DFT results

C2* decomposition to 2 C* over TaSi₂(101̄2) with Si termination | RPBE//rev-vdW-DF2 (remark: the saddle has no imaginary mode on a rigid slab) | transition-state energy relative to the adsorbed reactant 1.32 eV
second transition state in the aqueous cleavage of the Hf-N bond of Hf(OH)3-NH2 (a cluster model of the oxidised surface of a nitride of Hf) by F⁻, 3 further explicit waters, etchant at 1 mol/L, a path on which the metal first binds the new group; at this point: Hf-N breaks | ωB97M-V/SMD//B3LYP-D4 | WBI(Hf–N_leaving) 0.08 | net atomic charge of the hafnium centre from intrinsic atomic orbitals 1.75 e | q_IAO(leaving N) -0.84 e
CuAl₂ (I4/mcm), randomly located oxygen interstitial defects (O_i), 11.9 per 100 lattice sites, atoms at rest, averaged over directions | r²SCAN + Kubo-Greenwood on PBEsol geometries (remark: not checked against measurements; a cell changed shape, which a film might not allow) | residual resistivity ρ_0 60.7 uOhm cm | specific residual resistivity of the defects ρ_0/c 5.1 μΩ cm per % of sites
otherwise clean Si(001)-2×1, strained by −1.5% in its plane, reaction GeH3* → GeH2* + H* (decomposition of an adsorbed fragment; the group's H moves to a surface Si atom that is three or more bonds from its site, and its Ge atom bonds to a surface Si atom that is bonded to its site) at the two atoms of one dimer (Si-GeH3 and Si-H), 2.29 nm² cell | transition-state theory on RPBE//r²SCAN+rVV10 (remark: r2SCAN+rVV10 missed its lab check on barriers; a bare dimer is flat rather than buckled in some state; a lower path may exist; its electronic state is in doubt; other bonds change too; the path was followed in a higher electronic state) | log₁₀ of the first-order rate constant for barrier crossing at 400 °C, in s⁻¹ 5.8 | log₁₀ of the first-order rate constant for barrier crossing at 600 °C, in s⁻¹ 7.3 | log₁₀ of the first-order rate constant for barrier crossing at 800 °C, in s⁻¹ 8.2 | log₁₀ of the first-order rate constant for barrier crossing at 1000 °C, in s⁻¹ 8.9
AlCl₃ on GaN(101̄0) with each top-layer Ga capped by one F and each top-layer N by one H, coverage 1.01 per nm², intact | r²SCAN+rVV10 (remark: not checked against measurements; at best metastable, as a reacted form is lower in r2SCAN+rVV10) | adsorption energy relative to ½ Al₂Cl₆ -0.96 eV
intermediate in the aqueous cleavage of the Si-O bond of Si(CH3)3-OSiH3 (a cluster model of a low-k organosilicate) by F⁻ with NH4⁺, 3 further explicit waters, etchant at 1 mol/L, its parts already together, associative path; at this point: adduct | B3LYP-D4/C-PCM | interatomic distance r(Si-O) for the bond to the departing group 1.851 Å | new Si–F bond length 1.963 Å | angle between the newly bound group and the leaving group at the reaction center 178 degrees
free-standing (100) slab of tetragonal (P42/nmc) HfO₂ with 16 cation layers, indexed on a 3.6 × 3.6 × 5.2 Å cell, bare | r²SCAN+rVV10 (remark: not checked against measurements) | effective coordination number in cation layer 1 from the surface, averaged over both faces 5.7 | effective coordination number in cation layer 2 from the surface, averaged over both faces 6.6 | effective coordination number in cation layer 3 from the surface, averaged over both faces 6.2 | effective coordination number in cation layer 4 from the surface, averaged over both faces 6.6 | effective coordination number in cation layer 5 from the surface, averaged over both faces 6.3 | effective coordination number in cation layer 6 from the surface, averaged over both faces 6.8
Rh(CH3C(O)CHC(CH2)O)(acac)2 adsorbed on Si-terminated MnP-type RhSi(011) (axes b < a < c), acac: acetylacetonate | rev-vdW-DF2 | net adsorbate charge (Bader partitioning of the electron density) -2.13 e | Δφ on adsorption at 1.58 nm² per adsorbate -1.29 eV | wavenumber of the stiffest harmonic adsorbate mode 3102 cm-1
aqueous cleavage of the Si-O bond of SiF2-O in the ring SiF2O(SiH2O)2 (a cluster model of strained SiO2) by water (helped by H3PO4), 3 further explicit waters, etchant at 1 mol/L, associative path | ωB97M-V/SMD//B3LYP-D4 (remark: this method missed its lab check; the change with temperature is unreliable) | ΔG‡(80 °C, largest rise from reactants or any earlier minimum) 61.6 kJ mol⁻¹ | log10 of the reaction rate per bond in 1/s from the Eyring equation at 80 °C with 1 M etchant 3.8 | ΔG‡(160 °C, largest rise from reactants or any earlier minimum) 78.6 kJ mol⁻¹ | log10 of the reaction rate per bond in 1/s from the Eyring equation at 160 °C with 1 M etchant 3.5
amorphous In-Ga oxide (In:Ga = 3:1), O atom (bonded to 4 In; 2.97 Å from the defect) at an O vacancy (charge 0; the missing O was bonded to 1 In and 2 Ga; nearest metals Ga at 2.0 Å, In at 2.0 Å, Ga at 2.7 Å, Ga at 3.2 Å and In at 3.5 Å) | r2SCAN (remark: such values missed their lab check; a learned potential made the glass) | ¹⁷O QCC (C_Q) 3.20 MHz | electric-field-gradient (EFG) asymmetry η 0.65
D8m Mo₅Si₃, averaged over orientations, single crystal with fully diffuse surfaces | r²SCAN + a Boltzmann size-effect model (remark: not checked against measurements; its bulk resistivity comes from a calculation that missed its lab check) | electrical resistivity at T = 295 K for a square cross-section interconnect line with 5 nm width 73.7 uOhm cm | electrical resistivity at T = 295 K for a square cross-section interconnect line with 10 nm width 57.4 uOhm cm | electrical resistivity at T = 295 K for a square cross-section interconnect line with 20 nm width 49.5 uOhm cm | electrical resistivity at T = 295 K for a square cross-section interconnect line with 50 nm width 45.2 uOhm cm
C54 TiSi₂, complex formed by a vacancy on the Ti sublattice and Ru on the Ti site, in the lowest form on its migration path | r2SCAN (remark: a rival form or path lies close; not checked against measurements) | relaxation volume -9.8 Å³